First-principles data

With HSE06 on r²SCAN+rVV10 geometries, we obtain for layered hexagonal phase of GaN with a scandium cation fraction of 50%, constrained to stay flat (no applied stress, one SQS realization with cell contents Ga₂₄Sc₂₄N₄₈) (remark: this method missed its lab check) a calculated band gap (counting any defect levels) of 2.55 eV.